DFT results

1. TaNbMn2Fe2 (Imm2), 1 + 1 superlattice: PBEsol formation energy -0.23 eV per atom
2. ScLuSe4 (P4mm), (3,3) superlattice: PBEsol formation energy -1.42 eV per atom
3. ordered Mg0.5Zn0.5O (P3m1), (1,1) superlattice: LDA V/N 11.6 Å³/atom
4. Ti2Ta2Ru2Co3Ni3 (R3m), 2 + 2 superlattice: r²SCAN electronic DOS in a window of about ±0.4 eV centered on the Fermi energy 1.255 states/eV per atom
5. La2Rh4Si4ON (P4/nmm), 2 + 2 superlattice: PBEsol electronic DOS in a window of about ±0.4 eV centered on the Fermi energy 0.397 states/eV per atom
6. RuVTa2 (P4/mmm): PBEsol mass density 13.94 g/cm3, mean NN distance 2.702 Å, lattice constant a 3.115 Å, length of lattice vector c 6.309 Å, average distance d_avg from Ru to the 8 nearest atoms 2.725 Å
7. MnCr (P4/mmm), 3 + 3 superlattice: r²SCAN (remark: doubtful) mass density 6.365 g/cm3, mean NN distance 2.611 Å, lattice constant a 3.004 Å, length of lattice vector c 9.277 Å, average distance d_avg from Cr to the 8 nearest atoms 2.597 Å, average distance d_avg from Mn to the 8 nearest atoms 2.659 Å
8. rock-salt CdTe (Fm-3m): r²SCAN electronic DOS in a window of about ±0.4 eV centered on the Fermi energy 0.414 states/eV per atom
9. Ni2Cr2WMo (Pmma), (2,2) superlattice: r²SCAN electronic DOS in a window of about ±0.4 eV centered on the Fermi energy 1.084 states/eV per atom
10. PtTaSe4 (P-3m1), (1,1) superlattice: r2SCAN+D3(BJ) C33 35.05 GPa, C44 13.62 GPa, Poisson's ratio (Voigt–Reuss–Hill average) 0.249
11. SnSeS (P3m1), (2,2) superlattice: r2SCAN+D3(BJ) V/N 24.6 Å³/atom
12. Y3Sc3Zn2N2 (R-3m), 1 + 1 superlattice: r²SCAN V/N 19.2 Å³/atom